Calculated properties

BP (F-43m), Y_B at the (111) CTB, rotation-type twin, net charge 0, vs. the equivalent bulk site; HSE06 on r²SCAN geometries (VASP) (remark: not checked against measurements; a lower structure may be missing); site energy (1.0 Å from the fault's middle towards the anion face, in hexagonal stacking): 0.068 eV; site energy (1.6 Å from the fault's middle towards the cation face, in cubic stacking): -0.321 eV